DFT results

Task: estimate the DFT-r2SCAN result for MgN3Ta2 (P6_3/mcm, hexagonal).
Answer: shear modulus 220 GPa and elastic modulus 529 GPa

Task: estimate the DFT-HSE06 result for CdCu2Se2SnTe2 (Fmm2, orthorhombic).
Answer: calculated minimum vertical gap between the valence and conduction bands 0.53 eV, calculated E_gap with SO coupling 0.42 eV, volumetric mass density 5.80 g cm⁻³ and E_hull (compound itself excluded from the hull) 17 meV per atom

Q: What does DFT-r2SCAN give for Ho5S7 (C2/m, monoclinic) (remark: 4f moments left out)?
A: The magnetic moment per atom is 0.00 μ_B/atom.

Q: What does DFT-r2SCAN give for Ca2Na5 (R-3m, rhombohedral)?
A: The volumetric mass density is 1.15 g cm⁻³, the E_hull (compound itself excluded from the hull) is 21 meV per atom, the crystal binding energy relative to isolated atoms is 1.34 eV/atom and the DOS at E_F is 0.59 per eV per atom.

Q: What does DFT-r2SCAN give for AsNbNi (Pnma, orthorhombic)?
A: The ⟨ε_2^inter⟩ (λ = 800–2500 nm) is 41.1, the volume-normalized absorption cross-section of a small spherical particle in water, averaged over λ = 700–1350 nm is 4.9 μm² per μm³ and the volume-normalized absorption cross-section of a small spherical particle in water, averaged over λ = 400–700 nm is 12.0 μm² per μm³.

Task: estimate the r²SCAN+rVV10 result for AlAs8In7 (F-43m, cubic).
Answer: shear modulus 30 GPa and elastic modulus 78 GPa

Q: What does DFT-r2SCAN give for ZrMnSi (Pnma)?
A: The calculated E_g is 0.00 eV.

Q: What does r²SCAN+rVV10 give for Se3Zr2 (C2/m, monoclinic)?
A: The magnetic moment per atom is 0.00 μ_B/atom.

Q: What does r²SCAN+U give for MnNi2O24P6Ti3 (R3, rhombohedral) (remark: without scattering by spins)?
A: The BTE-calculated LTC along the a axis at room temperature using r2SCAN+U is 2.45 W m⁻¹ K⁻¹, the r2SCAN+U phonon thermal conductivity in the b direction at room temperature from the Boltzmann transport equation is 2.45 W m⁻¹ K⁻¹, the phonon thermal conductivity in the c direction at room temperature from the BTE with r2SCAN+U force constants is 2.22 W m⁻¹ K⁻¹, the largest principal value of the r2SCAN+U BTE lattice thermal conductivity tensor at room temperature is 2.45 W m⁻¹ K⁻¹ and the κ_l,avg (300 K, isotopically pure, BTE, r²SCAN+U) is 2.38 W m⁻¹ K⁻¹.

Task: estimate the DFT-r2SCAN result for Th2CN (R-3m).
Answer: difference in %R between polarizations (λ = 800 nm) 3 points

Q: What does DFT-r2SCAN give for Zr5Sb3S (P63/mcm)?
A: The middle principal plasma frequency normalised by the highest is 0.68, the solar absorptivity of a planar surface is 43 %, the visible light transmission (VLT) at 10 nm film thickness is 29 %, the localised surface plasmon Q factor (−ε_1/ε_2) for 633 nm light is 0.26, the reflectance at 633 nm is 58 % and the difference in %R between polarizations (λ = 633 nm) is 14 points.

Task: estimate the DFT-r2SCAN result for As3In5S3 (Cm, monoclinic).
Answer: mean atomic volume 28.1 Å^3/atom

Task: estimate the r²SCAN+DMFT at 600 K with a fixed double counting result for Fe5Mn (Cmmm, orthorhombic) (double counting: fixed, bands: r2scan, kelvin: 600).
Answer: relative change in ρ at one-tenth of the assumed scattering rate 8 %, DMFT power factor in the paramagnetic state at 600 K 0.0 μW/(cm K²) and κ_e(600 K) from paramagnetic DMFT 17.3 W m⁻¹ K⁻¹

Task: estimate the r²SCANh, of the electrons alone, at long wavelengths result for Cd2O8Ti3 (P6_3mc, hexagonal).
Answer: birefringence 0.304 and refractive index 2.179

Task: estimate the r²SCAN+U result for spinel manganese orthotitanate (Fd-3m, cubic) (temperature: 300, grain: 50).
Answer: 4-phonon to total scattering rate ratio τ_4ph⁻¹/τ_tot⁻¹ for heat-carrying modes (phonon BTE, r2SCAN+U, 300 K) 6.9 %, Λ_50 (r2SCAN+U phonon BTE, 300 K) 77.9 nm and κ_L/κ_L,bulk for 50 nm grains at room temperature (r2SCAN+U) 46.6 %

Task: estimate the DFT-r2SCAN result for Ag2GeHgS3Se (Cm, monoclinic).
Answer: formation energy from the elements -0.28 eV/atom

Task: estimate the DFT-r2SCAN result for RbAlS3 (Cc).
Answer: shear modulus 5 GPa and elastic modulus 15 GPa

Q: What does r²SCAN+rVV10 give for CdCu2GeS2Te2 (C2, monoclinic)?
A: The lattice thermal conductivity κ_a at room temperature from r2SCAN BTE calculations is 3.76 W m⁻¹ K⁻¹, the component of the lattice thermal conductivity tensor along b at room temperature (DFT-r2SCAN, BTE) is 3.88 W m⁻¹ K⁻¹, the c-axis lattice thermal conductivity at room temperature from the Boltzmann transport equation with r2SCAN is 3.92 W m⁻¹ K⁻¹, the thermal-conductivity-weighted median phonon mean free path at room temperature from r2SCAN BTE calculations is 119.6 nm, the Tr(κ_L)/3 of the isotopically pure material at room temperature (BTE, r2SCAN functional) is 3.83 W m⁻¹ K⁻¹ and the Γ_4ph/Γ_total of heat-carrying phonons at room temperature (r2SCAN, BTE) is 15.0 %.

Q: What does DFT-r2SCAN give for CaO6Sr5 (C2/m, monoclinic)?
A: The mean atomic volume is 16.6 Å^3/atom.

Q: What does rev-vdW-DF2 give for As2SeTe2 (R-3m, rhombohedral)?
A: The magnetic moment per atom is 0.00 μ_B/atom.

Task: estimate the HSEsol result for CdTe2Zn (I-42d, tetragonal).
Answer: static k value 10.0

Q: What does DFT-PBEsol give for Fe13Ge2 (P-1, triclinic)?
A: The average phonon-limited current spin polarization is 71 %, the largest phonon-limited transport spin polarisation along any direction is 76 %, the magnitude of the mean spin polarization P of the phonon-limited conductivity is 71 % and the ρ_ph(300 K) along the most conductive axis is 20.48 μΩ cm.

Task: estimate the r²SCAN+U result for FeMg3O4 (Pm-3m, cubic).
Answer: calculated minimum vertical gap between the valence and conduction bands 2.86 eV

Task: estimate the DFT-HSE06 result for orthorhombic bismuth metasilicate (Cmc2_1, orthorhombic).
Answer: calculated minimum vertical gap between the valence and conduction bands 4.02 eV